With r2SCAN molecular dynamics, we obtain for one impact of a neutral 25 eV Ar atom on clean (100) surface of aluminum (arriving at 90° to the surface plane, directed at a point 0.1 Å from the highest aluminum atom, line of approach 0.10 Å from top Al and 1.90 Å from Al 2.1 Å down from the top, target at 0 K, depths beneath the host's outermost atom, negative toward the vacuum) (remark: one trajectory, not a mean) a projectile depth in the 1.2 fs snapshot of -3.87 Å, a projectile depth in the 7.1 fs snapshot of -3.22 Å, a projectile depth in the 13 fs snapshot of -2.57 Å, a projectile depth in the 19.1 fs snapshot of -1.92 Å, a projectile depth in the 26 fs snapshot of -1.30 Å and a projectile depth in the 27.5 fs snapshot of -1.22 Å.
With r2SCAN molecular dynamics, we obtain for one impact of a neutral 25 eV Ar atom on β-Si3N4(0001) with 6.0 NH2 and 6.0 NH per nm², after adding 2.7 HCl per nm² (incident along the normal, aimed at a point 0.1 Å from the highest Si atom, on a line that passes 1.66 Å from H 4.3 Å above the top and 1.73 Å from N 3.3 Å above the top, slab at 0 K, depths below the host's highest atom, negative above it) (remark: one trajectory, not a mean) a projectile depth in the 37.7 fs snapshot of -2.98 Å, a projectile depth in the 44.3 fs snapshot of -2.37 Å, a projectile depth in the 54.4 fs snapshot of -1.56 Å, a projectile depth in the 71.3 fs snapshot of -0.83 Å, a projectile depth in the 137.3 fs snapshot of 0.59 Å and a projectile depth in the 242 fs snapshot of -0.41 Å.
With r2SCAN molecular dynamics, we obtain for one impact of a neutral 15 eV Ar atom on bare amorphous Al2O3 (incident along the normal, aimed at a point 0.1 Å from the middle of the widest gap between the top atoms, on a line that passes 0.60 Å from O 1.6 Å below the top and 1.78 Å from Al 1.7 Å below the top, slab at 0 K, depths below the host's highest atom, negative above it) (remark: one trajectory, not a mean; a learned potential made the glass) a projectile depth in the 110.6 fs snapshot of 0.39 Å, a projectile depth in the 131.6 fs snapshot of -0.25 Å, a projectile depth in the 149.6 fs snapshot of -0.86 Å, a projectile depth in the 167.6 fs snapshot of -1.49 Å and a projectile depth in the 185.6 fs snapshot of -2.12 Å.
With r2SCAN molecular dynamics, we obtain for one impact of a neutral 5 eV F atom on Si(100)-(2×1), with one Cl on each dimer atom (incident along the normal, on a line that passes 1.91 Å from Si 1.2 Å below the top and 0.14 Å from Si 2.5 Å below the top, slab at 0 K, depths below the host's highest atom, negative above it) (remark: one trajectory, not a mean) a projectile depth in the 1.2 fs snapshot of -3.90 Å, a projectile depth in the 9.7 fs snapshot of -3.27 Å, a projectile depth in the 18.1 fs snapshot of -2.64 Å, a projectile depth in the 26.6 fs snapshot of -2.01 Å, a projectile depth in the 34.9 fs snapshot of -1.38 Å and a projectile depth in the 42.9 fs snapshot of -0.75 Å.
Calculations on one impact of a neutral 25 eV Cl atom on clean (0001) surface of ruthenium (θ = 0° from the surface normal, impact parameter b = 0.77 Å (Ru, top layer) and 1.30 Å (Ru, depth 2.0 Å), T_slab = 0 K, depth = 0 at the topmost host atom, negative above) with r2SCAN molecular dynamics (remark: one trajectory, not a mean) yield a projectile depth in the 32.3 fs snapshot of -1.02 Å, a projectile depth in the 40.8 fs snapshot of -1.37 Å, a projectile depth in the 48.3 fs snapshot of -1.82 Å, a projectile depth in the 55.7 fs snapshot of -2.28 Å, a projectile depth in the 63.2 fs snapshot of -2.72 Å and a projectile depth in the 70.9 fs snapshot of -3.15 Å.